| formula | space group | measured | method | unit cell dimension a [Å] | calculated density [g cm⁻³] | average nearest-neighbor distance ⟨dNN⟩ [Å] | average distance from Se to its 6 nearest neighbors [Å] |
|---|---|---|---|---|---|---|---|
| simple cubic Se | Pm-3m | Se (α, blue, hexagonal, P3121): density 4.79 g/cm³ (293 K) | LDA | 2.765 | 6.201 | 2.765 | 2.765 |